crystal  system  theory  remark  result
amorphous InGaZnO4 of low density (5.53 g/cm³)  O atom (bonded to 1 Ga and 3 Zn; 3.75 Å from the defect) at interstitial H (charge -1; as a hydroxyl; nearest metals Ga at 2.4 Å, Zn at 2.5 Å, In at 3.1 Å, Ga at 3.4 Å and Zn at 3.6 Å)  r2SCAN  such values missed their lab check; a learned potential made the glass; metals trap two of the electrons, and in HSE06 such forms are almost never as stable as charge +1; includes a lasting rearrangement of the glass  quadrupole coupling C_Q of ¹⁷O -2.27 MHz; field-gradient asymmetry η 0.64
MeCHO adsorbed on α-cristobalite SiO2(101) with 2.4 OSiMe3 and 2.4 OH per nm²  coverage 0.61 per nm², reacted: C3H7O (with CH3 from the surface, on Si)  HSE06-D3//r²SCAN+rVV10  not checked against measurements; one of several forms of this termination; other products may be lower  reactive adsorption energy from the gas (negative if exothermic) -1.93 eV
amorphous HfO2 with 6.7×10¹⁴ OH/cm²  reaction PhPO3H2 → C6H6O3P* + H* (by O-H scission; PhPO3H2 = phenylphosphonic acid), cell footprint 1.19 nm²  r²SCAN+rVV10  one patch of a glass that a learned potential made  length of the new H-O bond in the product 0.98 Å; length of the new O-Hf bond in the product 2.14 Å
reaction Ru(cymene)(chd)* → Ru(cyclo[CH2CHCHCHCHCH])(cymene)* + H* on Ru(0001) precovered with 5.0 H per nm²  1.59 nm² cell, chd: 1,3-cyclohexadiene, cymene: p-cymene  RPBE//rev-vdW-DF2  the search may have missed a lower arrangement of the layer; any barrier to entering the layer is left out  energy of the transition state relative to the gas-phase reactant 1.30 eV
NH(ads) → H(ads) + N(ads) on Mo(110) at 12.5 nm⁻² NH precoverage  1.12 nm² of surface per periodic cell  r²SCAN+rVV10//rev-vdW-DF2  the same calculation in rev-vdW-DF2 missed its lab check on clean surfaces' barriers  reverse activation barrier from the separately adsorbed products 1.67 eV; energy of the transition state less that on the clean surface, both relative to the gas 1.17 eV